Calculated properties

Ti5VRhNi (Pmm2) was studied in DFT-r2SCAN, where its electronic DOS in a window of about ±0.2 eV centered on the Fermi energy equals 1.115 states/eV per atom.
Na5InF8 (I-4) was studied in DFT-r2SCAN, where its strong optical absorption onset E_onset at 10 μm⁻¹ equals 6.447 eV, its reflectance (589 nm) equals 3.002 %, its RI at 589 nm equals 1.419, its optical constant k at λ = 589 nm equals 0.000, its RI at 193 nm equals 1.627 and its optical constant k at λ = 193 nm equals 0.147.
Within DFT-HSE06, Pb3Cd2S2Te3 (Cm) (on the lattice of Pb3Zn2S2Te3) is found to have a calculated minimum direct energy gap of 0.770 eV.
TiTaNiCu2 (P4/nmm) (-2.4% biaxial strain in the (110) plane) was studied in BLYP, where its electronic DOS in a window of about ±0.2 eV centered on the Fermi energy equals 0.639 states/eV per atom, its E_strained − E_unstrained equals 15.86 meV atom⁻¹ and its average in-plane normal stress (+ tensile, − compressive) equals -7.806 GPa.
Within r2SCAN+rVV10, Pt2NiRu3 (R3m) (on the lattice of Pt2NiAl3) is found to have an electronic DOS in a window of about ±0.2 eV centered on the Fermi energy of 1.120 states/eV per atom.
Within mBJ, LiSr2AuO4 (P4/mmm) (+2% biaxial strain in the (001) plane) is found to have a hole conductivity effective mass (directional harmonic mean) of 1.617 m0.
AgCuSnTe3 (P21/m) (+1.6% uniaxial strain along [100]) was studied in DFT-PBEsol, where its calculated band gap equals 0.00 eV.
Within DFT-PBEsol, Pd4Cu3Ge (I4/mmm) is found to have an enthalpy of formation of -0.29 eV/atom.
Within DFT-r2SCAN, Nb3RuMo4 (P4/mmm) is found to have a calculated band gap of 0.00 eV.
Within DFT-r2SCAN, Ni4AgSe8 (F-43m) (+1.6% uniaxial strain along [111]) is found to have a unit cell dimension a of 10.19 angstrom, a mass density of 6.114 g/cm^3, an average nearest-neighbor distance of 2.406 angstrom, a shortest Ag nearest-neighbour distance of 2.500 angstrom, a maximum first-shell bond length around silver of 2.510 angstrom and an avg. transverse strain ε_T of -0.539 %.
Within DFT-r2SCAN, TiNi3SiGe (P-6m2) (at 2 GPa) is found to have a mean atomic volume of 12.3 A^3/atom.
Within DFT-PBEsol, cubic double perovskite Ba2YNbO6 (+1% uniaxial strain along [111], other dimensions held) is found to have a lowest q = 0 optical phonon frequency ν_opt (minus sign if imaginary) of -98.65 1/cm, an average ε_∞ of 4.874, a n_avg (long-wavelength limit, mean over directions) of 2.208 and a Δn (n_e − n_o) of 0.002.
InGaAl5As7 (R3m) was studied in r2SCAN+SOC, where its effective mass of electrons equals 0.12 m0.
Within HSE06+D3, C30H18 (P21/c) (remark: doubtful) is found to have an effective mass of electrons of 2.44 m0.
PdTa2O6 (P42/mnm) (on the lattice of NiTa2O6) was studied in DFT-PBEsol (remark: doubtful: a missing or small moment may come from starting with too little spin, or none), where its calculated band gap equals 0.00 eV.
Within r2SCAN+SOC, TaCo (P4/nmm) is found to have a magnetization M of 0.62 μB per atom.